Computed values

Q: What does r²SCAN give for an O atom (bonded to 1 In, 1 Ga and 1 Zn; to 1 In, 1 Ga and 2 Zn without the defect; 1.81 Å from the defect) at interstitial H (charge -1; as a hydroxyl; nearest metals Zn at 2.3 Å, In at 2.6 Å, Zn at 2.9 Å, In at 2.9 Å and Ga at 2.9 Å) in amorphous InGaZnO4 with a low mass density of 5.53 g cm⁻³ (remark: not checked against measurements; a learned potential made the glass; metals trap two of the electrons, and in HSE06 such forms are almost never as stable as charge +1; without the cell's charged background, about 0.2 eV higher per unit of positive charge; with the core hole its sign may differ)?
A: The initial-state O 1s binding-energy shift (relative to its element's mean in the defect-free film) is -0.23 eV and the initial-state O 1s binding-energy shift (relative to the same atom without the defect) is -0.15 eV.